DFT results

1. GaN, Cd_Ga–Zn_Ga complex, energetically preferred configuration in each charge state: HSE06 (remark: the pair may not be bound; its two charges lie on unlike sites or axes; not checked against measurements) (-1/-2) charge transition level above the VBM at -1.5% hydrostatic volume change 1.307 eV, (-1/-2) charge transition level above the VBM at +1.5% hydrostatic volume change 1.272 eV, Fermi level above EV at which the stable charge state changes between -1 and -2, with -2% biaxial strain in the (001) plane 1.357 eV, Fermi level above EV at which the stable charge state changes between -1 and -2, with +2% biaxial strain in the (001) plane 1.094 eV, ε(-1/-2) − E_VBM for the lowest-energy orientation under [100] uniaxial stress at -1% strain 1.303 eV, ε(-1/-2) − E_VBM for the lowest-energy orientation under [100] uniaxial stress at +1% strain 1.267 eV
2. zinc-blende AlAs (F-43m), Si on Al's site next to a vacancy of As, in its lowest form at each charge: HSE06 (remark: the pair may not be bound; not checked against measurements) (+2/0) charge transition level above the VBM at -1.5% hydrostatic volume change 0.831 eV, (+2/0) charge transition level above the VBM at +1.5% hydrostatic volume change 1.001 eV, charge transition level ε(+2/0) relative to the VBM at +2% biaxial strain in the (001) plane, most favorable defect orientation 0.898 eV, ε(+2/0) − E_VBM for the lowest-energy orientation under [110] uniaxial stress at +1% strain 0.887 eV